PBE0 run on HfO2 (space group Pca21), La on Hf's site next to Ta on Hf's site (remark: some electrons of La_Hf–Ta_Hf(-5) may be the host's own; La_Hf–Ta_Hf(-5) may not be converged; some electrons of Ta_Hf(-4) may be the host's own) finished: binding energy (positive if they attract) (La_Hf(-1) + Ta_Hf(-4) → La_Hf–Ta_Hf(-5)) = -0.19 eV
r2SCAN meta-GGA run on monoclinic zirconia (space group P21/c, #14), F(O)-F(i) complex (remark: F_O–F_i(+2) can rearrange into a lower defect; F_O–F_i can rearrange into a lower defect; F_i(+1) can rearrange into a lower defect; F_i can rearrange into a lower defect) finished: binding energy (positive if they attract) (F_O(+1) + F_i(+1) → F_O–F_i(+2)) = -0.04 eV